Calculated properties

HSE predicts that a defect pair of substitutional N and substitutional B in germanium (exp. lattice, q = 0, C3v) has an average N–Ge bond length (3 bonds of the defect N, 64-site supercell, single k-point) of 1.953 Å and an average B–Ge bond length (3 bonds of the defect B, 64-site supercell, single k-point) of 2.081 Å.